Calculated properties

According to PBEsol ΔSCF on r2SCAN+rVV10 geometries, a Ti atom (in Cl2Ti; bonded to 2 Cl, and to N of the surface) of the adsorbed product of the step TiCl3* → TiCl2* + Cl* (earlier: TiCl4 dissociates at its bond to Cl) on bare TiN(100) (coverage 0.86 per nm²) (remark: its lab check passed, but had no case like this; the product may have lower forms; less sure for a transition metal in a compound) has a binding energy offset of the titanium 2p3/2 photoemission peak from the substrate's own peak of -0.54 eV.
At the r2SCAN ΔSCF on r2SCAN+rVV10 geometries level, a Ti atom (in Cl3Ti; bonded to 3 Cl, and to 3 O of the surface) of the adsorbed product of the step O-H* + TiCl4 → O-TiCl3* + HCl on amorphous Ta2O5 with 4.7 OH per nm² (coverage 0.79 per nm²) (remark: not checked against measurements; one small patch, and a learned potential made the glass; the surface is metastable, as it has a lower form; the product may have lower forms; less sure, as electrons probably drifted into a level that the hole pulls down; less sure for a transition metal in a compound) shows a Ti 2p3/2 binding energy shift relative to Ti bonded to 4 Cl in gas-phase TiCl4 of -2.10 eV and a core-hole screening part of the Ti 2p3/2 CLS relative to Ti coordinated to 4 Cl in an isolated TiCl4 molecule of -1.46 eV.
At the r2SCAN ΔSCF on r2SCAN+rVV10 geometries level, a surface Ti atom (bonded to 5 O, and to As of the adsorbate; 0.8 Å below the adsorbate-free surface's top heavy atom) beside intact adsorbed AsH3 on TiO2(101) (anatase, clean surface) (surface coverage 0.86 nm⁻²) (remark: its lab check passed, but had no case like this; less sure for a transition metal in a compound) shows a binding energy offset of the titanium 2p3/2 photoemission peak from the substrate's own peak of -0.11 eV, an initial-state component of the Ti 2p3/2 binding energy shift with respect to the substrate line of -0.26 eV and a relaxation contribution to the Ti 2p3/2 chemical shift with respect to the substrate peak of 0.15 eV.
At the r2SCAN ΔSCF on r2SCAN+rVV10 geometries level, a Ti atom (bonded to 4 O, and to Ir of the surface) of intact adsorbed Ti(OMe)4 on clean (111) surface of iridium (surface coverage 0.98 nm⁻²) (remark: not checked against measurements; less sure for a transition metal in a compound) shows a core-level Ti 2p3/2 binding-energy shift (relative to Ti bonded to 4 O in gaseous Ti(OMe)4, after adding the adsorbate-free surface's work function) of -1.58 eV, an initial-state part of the Ti 2p3/2 shift (relative to Ti bonded to 4 O in gaseous Ti(OMe)4, after adding the adsorbate-free surface's work function) of 1.60 eV and a final-state (screening) part of the Ti 2p3/2 shift (relative to Ti bonded to 4 O in gaseous Ti(OMe)4, after adding the adsorbate-free surface's work function) of -3.18 eV.
At the RPBE ΔSCF on r2SCAN+rVV10 geometries level, a Ti atom (in C6H18N3Ti; bonded to 3 N, and to 3 Pd of the surface) of the adsorbed product of the step Ti(NMe2)4 → Ti(NMe2)3* + NMe2* on bare Pd(111) (coverage 0.95 per nm²) (remark: not checked against measurements; the product may have lower forms; less sure for a transition metal in a compound) shows a core-level Ti 2p3/2 binding-energy shift (relative to Ti bonded to 4 N in gaseous Ti(NMe2)4, after adding the adsorbate-free surface's work function) of -0.36 eV.
At the r2SCAN ΔSCF on r2SCAN+rVV10 geometries level, a Ti atom (in C4H12N2Ti; bonded to 2 N, and to 3 W of the surface) of the adsorbed product of the step Ti(NMe2)3* → Ti(NMe2)2* + NMe2* (earlier: Ti(NMe2)4 dissociates at its bond to NMe2) on clean (110) surface of tungsten (surface coverage 0.88 nm⁻²) (remark: not checked against measurements; the product may have lower forms; less sure for a transition metal in a compound) shows a core-level Ti 2p3/2 binding-energy shift (relative to Ti bonded to 4 N in gaseous Ti(NMe2)4, after adding the adsorbate-free surface's work function) of -1.61 eV, an initial-state part of the Ti 2p3/2 shift (relative to Ti bonded to 4 N in gaseous Ti(NMe2)4, after adding the adsorbate-free surface's work function) of 1.35 eV and a final-state (screening) part of the Ti 2p3/2 shift (relative to Ti bonded to 4 N in gaseous Ti(NMe2)4, after adding the adsorbate-free surface's work function) of -2.96 eV.
At the PBEsol ΔSCF on r2SCAN+rVV10 geometries level, a surface Ti atom (bonded to 8 Si, and to I and Ti of the adsorbate; level with the adsorbate-free surface's top heavy atom; one of 2 alike) beside intact adsorbed TiI4 on bare, unpassivated (001) surface of the C54 polymorph of TiSi2 (surface coverage 0.64 nm⁻²) (remark: its lab check passed, but had no case like this; the thin slab distorts; the surface is metastable, as it has a lower form; partly dissociated, with a bond stretched by over 18%) shows a binding energy offset of the titanium 2p3/2 photoemission peak from the substrate's own peak of 0.51 eV.
At the r2SCAN ΔSCF on r2SCAN+rVV10 geometries level, a Ti atom (bonded to 4 Br, and to 4 Rh of the surface) of intact adsorbed TiBr4 on bare Rh(111) (coverage 1.01 per nm²) (remark: not checked against measurements; partly dissociated, with a bond stretched by over 18%; less sure for a transition metal in a compound) shows an E_B(Ti 2p3/2) + Φ(adsorbate-free surface) − E_B(Ti 2p3/2 of Ti bonded to 4 Br in gas-phase TiBr4) of -4.31 eV, a titanium 2p3/2 chemical shift (initial-state part, relative to titanium bonded to 4 Br in TiBr4 vapour, after adding the work function of the surface without adsorbates) of -1.20 eV and a final-state (FS) term of the Ti 2p3/2 CLS (ref. Ti bound to 4 Br in TiBr4 gas, adsorbate-free surface WF added) of -3.11 eV.
According to PBEsol ΔSCF on r2SCAN+rVV10 geometries, a Ti atom (in C6H18N3Ti; bonded to 3 N, and to 2 N of the surface) of the adsorbed product of the step Ti(NMe2)4 → Ti(NMe2)3* + NMe2* on bare, unpassivated (10-10) AlN (surface coverage 1.08 nm⁻²) (remark: not checked against measurements; the product may have lower forms; less sure, as electrons probably drifted into a level that the hole pulls down; less sure for a transition metal in a compound) has a core-level Ti 2p3/2 binding-energy shift (relative to Ti bonded to 4 N in gaseous Ti(NMe2)4) of 0.80 eV.